DFT results

Cu2AlGaS4 (space group P-3m1, No. 164), neutral fluorine interstitial (F_i), simulation box of 32 atoms
functional: PBE+D3(BJ)
net spin magnetisation per cell: 1 μB
highest spin magnetic moment among all atomic sites: 0.198 μB

ZrSnS4 (space group P2/m, No. 10), 2D slab, 4L
functional: optB86b-vdW
EA: 6.56 eV

AlB2-type MoB2
functional: DFT-r2SCAN
formation energy from the elements: -0.27 eV/atom
experiment: formation enthalpy -96.3 kJ/mol (hexagonal, 298 K)

VSiC2 (space group P3m1), (11-20) surface, 7.8 Å film
functional: DFT-PBE
⟨d_NN⟩: 1.864 Å
z_max − z_min of the slab's atomic positions: 6.460 Å
minimum distance between any two atoms: 1.794 Å

CoNiZrTiO6 (space group R3, No. 146)
functional: rigid-ion Morse (force field)
polycrystalline shear modulus in the Voigt-Reuss-Hill approximation: 68.29 GPa
polycrystalline Young's modulus (Hill): 178.6 GPa
c11: 306.5 GPa
c12: 126.3 GPa
c13: 81.68 GPa
c33: 228.0 GPa

HfAl (space group P4/mmm), Nb substituting for Hf, 25% Nb
functional: LAK
DOS within ~0.4 eV of E_F: 0.551 states/eV per atom

RhCoAl2 (space group P4/mmm)
functional: DFT-PBE
formation energy from the elements: -0.83 eV/atom

AlIn2P2As (space group Cm)
functional: DFT-PBE
theoretical density: 4.311 g cm⁻³
⟨d_NN⟩: 2.488 Å
unit cell dimension a: 21.57 Å
unit-cell edge length b: 4.144 Å
unit-cell edge length c: 7.194 Å
∠(a, c) of the conventional cell: 109.5 °

Mg2ZnO3 (space group P-3m1, No. 164)
functional: r2SCAN0
theoretical width of the largest electronic gap close to E_F: 6.114 eV
theoretical gap between the highest occupied and lowest unoccupied levels: 6.114 eV

SiGe (space group Cm), neutral Si vacancy (site 5 of 5), 30-atom cell, Si-rich
functional: AM05
remark: doubtful: it includes the strain energy of another functional's geometry
defect formation enthalpy ΔH_f: 2.53 eV

AlB2-type ZrB2, neutral interstitial boron (B_i), in the zirconium-rich limit, using a cell of 24 atoms
functional: DFT-PBE
defect formation enthalpy ΔH_f: 7.72 eV

Hf6ZrTiN8 (space group Cm, No. 8)
functional: DFT-PBE
mean atomic volume: 11.6 A^3/atom

(010) TiTaNbMo3 surface (space group Cmm2, No. 35), film thickness 6.8 Å
functional: r2SCAN+rVV10
work function φ: 4.86 eV

(0001) hexagonal diamond Sn surface (space group P63/mmc, No. 194), H-passivated thin film, t = 7.6 Å
functional: DFT-PBEsol
EA: 4.41 eV

MgCd4HgSe6 (space group Cm)
functional: DFT-r2SCAN
electron effective mass m*: 0.10 m₀

In3GaSe4 (space group Cm, No. 8), 2D slab, 2L
functional: PBE+D3(BJ)
remark: doubtful
ionization energy: 5.51 eV

Ti2SiGe (space group Pmmm, No. 47), neutral titanium antisite on the silicon site (TiSi), -1.2% biaxial epitaxial strain on (100) (ordered-phase indexing), 32-atom simulation cell
functional: DFT-PBE
DOS within ~0.4 eV of E_F: 0.752 states/eV per atom

PdPtTe2 (space group R3m, No. 160), arsenic on the tellurium site (AsTe) (next to 3 Pt), 25% As-doped
functional: rev-vdW-DF2
remark: doubtful
unit-cell edge length c: 19.63 Å

Ge2PbSiN4O2 (space group P1, No. 1)
functional: DFT-PBEsol
mean Pb–neighbor distance (4 nearest neighbors): 2.117 Å

InAl2As3 (space group C222, No. 21), phosphorus on the arsenic site (PAs) (next to 3 Al and 1 In), 1 of 12 replaced
functional: MACE-MPA-0 (machine-learned potential)
substitution energy: -0.20 eV

(111) Co surface (space group Fm-3m, No. 225), film thickness 4.0 Å
functional: RPBE
remark: doubtful
DOS within ~0.2 eV of E_F: 3.002 states/eV per atom

(11-20) 9R-ZnS surface, film thickness 5.8 Å
functional: DFT-PBE
surface formation energy: 0.42 J m-2

In3AlGa2P3As3 (space group Cm, No. 8)
functional: DFT-PBEsol
bulk modulus B: 67 GPa

TiMoN2 (space group P-6m2, No. 187)
functional: DFT-PBE
bulk modulus B: 308 GPa